Calculated properties

1. CuInSe₂ containing 10^18.5 Cd atoms/cm³, grown at 550 °C, anion richness 1 (0 = anion-poor, 1 = anion-rich) and copper share 1: VASP (PBEsol) (remark: a lower limit) common logarithm of the solubility per cubic centimeter 21.50